First-principles data

| crystal | functional | remark | result |
|---|---|---|---|
| hydrogen adatom on a free-standing trigonal-prismatic (2H) WS2 monolayer | HSE | not checked against measurements | formation energy when neutral (from H2 gas) 1.93 eV |
| substitutional C on the B site (C_B) in freestanding monolayer h-BN | r2SCAN+rVV10 | not checked against measurements | formation energy when neutral (from graphite and α-B) 4.47 eV |
| aluminum atom replacing tin in a free-standing 1T-SnSe2 monolayer | rev-vdW-DF2 | a carrier spreads over the cell; not checked against measurements | formation energy when neutral (from fcc Al and α-Sn) -0.36 eV |
| adatom of Se on the Se face on free-standing monolayer MoSSe (Janus 2H) | HSE | not checked against measurements | formation energy when neutral (from solid Se) 1.34 eV |